Calculated properties

When BCaPt3 (space group P-6m2) is calculated with r²SCAN, the E_form is -0.80 eV/atom. We ran r²SCAN on InN (space group F-43m) (-1.2% uniaxial strain along [111]) and found that its ΔE vs. the undeformed cell is 1.563 meV/atom and its applied uniaxial stress (σ > 0 for tension) is -2.494 GPa. When vacancy-ordered double perovskite Cs2TeBr6 (space group Fm-3m) is calculated with PBEsol (remark: without LO-TO splitting), the highest Γ-point phonon frequency is 193 cm⁻¹. When AlIrMgTi (space group F-43m) is calculated with LDA, the E_form is -0.67 eV/atom. When Ca4S3Se (space group P4/mmm) is calculated with PET-OMat-S (machine-learned potential), the average volume per atom is 24.2 Å³/atom. When AuCuPdSn2 (space group P3m1) is calculated with r²SCAN, the length of lattice vector a is 4.419 Å, the unit cell dimension c is 5.577 Å, the theoretical density is 10.64 g/cm³ and the avg. NN distance r_NN is 2.685 Å. When F6InRbSn (space group P1) is calculated with WC, the calculated lowest direct band-gap energy E_dir is 3.923 eV. We ran PET-MAD-S 1.6+D3(BJ) (machine-learned potential) on Bi4Sb2Se3 (space group P-3m1) and found that its shear modulus (VRH average) is 21.84 GPa, its Young's modulus (Voigt–Reuss–Hill average) is 56.43 GPa, its c11 is 88.27 GPa, its c12 is 32.62 GPa, its c13 is 34.52 GPa and its c33 is 47.00 GPa. When CoCu5 (space group Cmmm) is calculated with PET-OMat-S (machine-learned potential), the minimum optical phonon frequency ω_min at the Γ point (imaginary modes negative) is 151.1 cm⁻¹. We ran PBEsol on SBN50 (space group P2/m) and found that its shear modulus (VRH average) is 55.26 GPa, its Young's modulus (Voigt–Reuss–Hill average) is 144.4 GPa, its frequency of the highest optical mode at Γ in the computed cell is 830.2 cm⁻¹, its ν_H is 0.306, its polycrystalline longitudinal elastic wave velocity v_l is 6.043 km/s and its polycrystalline transverse sound velocity is 3.194 km/s. We ran PET-OMat-S (machine-learned potential) on Mg2Hg4Te3Se3 (space group P1) and found that its shear modulus (VRH average) is 13.10 GPa, its Young's modulus (Voigt–Reuss–Hill average) is 35.20 GPa, its frequency of the highest optical mode at Γ in the computed cell is 272.3 cm⁻¹, its formation energy referenced to the Imm2 phases of MgHg2Te3 and MgHg2Se3 is 18.63 meV/atom, its ν_H is 0.344 and its polycrystalline longitudinal elastic wave velocity v_l is 2.974 km/s. We ran HSE06 on AlCd2NaS4 (space group I-42m) (in the NaMg2AlS4 lattice) and found that its minimum optical phonon frequency ω_min at the Γ point (imaginary modes negative) is 63.67 cm⁻¹.